Calculated properties

Calculations on Si on F's site in rutile MgF2 [P42/mnm] with HSE06 yield a nearest-neighbor Si-Mg distance (charge state -3) of 2.38 Å and an off-center displacement of Si (charge state -3) of 1.36 Å.